Within r2SCAN+rVV10, AlGaZnBeSbAsTe2 (R3m) is found to have a net magnetic moment μ of 0.00 μB/atom.

titanium diantimonide (TiSb2) (Pnnm) was studied in r2SCAN+rVV10, where its net magnetic moment μ equals 0.00 μB/atom.

Hf2LaNaS6 (C2/m) was studied in DFT-r2SCAN, where its net magnetic moment μ equals 0.00 μB/atom.

Sr5Ge2Te2 (Cmce) was studied in r2SCAN+rVV10, where its net magnetic moment μ equals 0.00 μB/atom.